Calculated properties

Within HSE03, the (001) surface of Ta2Mn [I4/mmm, No. 139] (film thickness 19.3 Å) is found to have a vacuum work function of 4.4 eV.

Within PBEsol, the (110) surface of Rh5CuAl4 [P4/mmm, No. 123] (film thickness 4.2 Å) is found to have a vacuum work function of 4.9 eV.

Within r²SCAN+SOC, the (110) surface of Mg4ScRh5 [P4/mmm, No. 123] (film thickness 8.8 Å) is found to have a vacuum work function of 4.2 eV.

The (11-20) surface of dizirconium carbide [R-3m, No. 166] (film thickness 8.3 Å) was studied in MS0, where its vacuum work function equals 3.0 eV.

Within HSE06, the (110) surface of HfMnIrRh [F-43m, No. 216] (film thickness 6.6 Å) is found to have a vacuum work function of 4.4 eV.

Within PBEsol, the (001) surface of Ba5As2 [C2/c, No. 15] (film thickness 12.9 Å) is found to have a vacuum work function of 2.5 eV.

Within PBEsol, a (10-10)-oriented slab of Hf2Co3Ge (thickness ≈ 9 Å, indices referred to the ordered cell, Ni substituted for the outermost Co) is found to have a vacuum work function of 4.1 eV.

The (10-10) surface of Sc2TiB6 [P6/mmm, No. 191] (film thickness 18.5 Å) was studied in PBEsol, where its vacuum work function equals 3.6 eV.

Within HSE06, the (10-10) surface of NbPdSi [P-62m, No. 189] (film thickness 14.8 Å) is found to have a vacuum work function of 4.3 eV.

Within PBEsol, the (111) surface of Ni6Zn2N [Fm-3m, No. 225] (film thickness 16.6 Å) is found to have a vacuum work function of 5.3 eV.

The (10-10) surface of Mg2RhAl3 [P63/mmc, No. 194] (film thickness 13.6 Å) was studied in PBEsol, where its vacuum work function equals 3.8 eV.

Within LDA, the (110) surface of Ti5Mo [P-1, No. 2] (film thickness 5.3 Å) is found to have a vacuum work function of 3.4 eV.